| Formula | Case | Method | Remark | l = 0 component of the spin population in the atom's PAW augmentation sphere [electrons] | p spin population ρ_p inside the atom's PAW sphere [electrons] |
|---|---|---|---|---|---|
| amorphous InGaZnO4 | O atom (neighbours Ga at 1.85 Å (which has 4 O), Zn at 2.07 Å (4 O), In at 2.12 Å (4 O), Zn at 2.38 Å (5 O); 2.14 Å from the defect) at an O vacancy (charge +1; the missing O was bonded to 2 In, 1 Ga and 1 Zn; nearest metals In at 2.1 Å, In at 2.2 Å, Ga at 2.4 Å, Zn at 2.5 Å and In at 3.2 Å) | r²SCAN | a learned potential made the glass; this form is never the stable one in HSE06 | 0.007 | 0.064 |